Calculated properties

crystal & symmetry & case & method & remark & γ_surf [J m⁻²] \\
\hline
(110)-oriented Au2Ba surface & I4_1/amd & 9.4 Å thick & PBEsol & - & 0.55 \\
(11-20)-oriented BaInPtZn surface & R3m & 4.5 Å thick & vdW-DF3-opt2 & doubtful: it includes the strain energy of another functional's geometry & 0.74 \\
Ru2NiAl2 & I4mm & (110) surface, 4.2 Å film & optB86b-vdW & doubtful: it includes the strain energy of another functional's geometry & 2.30 \\
(11-20)-oriented GeNTi2 surface & R-3m & 4.5 Å thick & HSE06 & doubtful: it includes the strain energy of another functional's geometry & 1.83 \\
(001)-oriented IrNi2 surface & I4/mmm & 15.4 Å thick & rVV10 & doubtful: it includes the strain energy of another functional's geometry & 2.39 \\
(10-11)-oriented BaCu4P2 surface & R-3m & 6.9 Å thick & HSE06 & doubtful: it includes the strain energy of another functional's geometry & 0.76 \\
(110)-oriented AlNb2Ta surface & P4/mmm & 9.5 Å thick & r2SCAN+SOC & - & 2.28 \\
(100)-oriented Co2Ga5La surface & Immm & 4.0 Å thick & PBEsol & - & 1.40 \\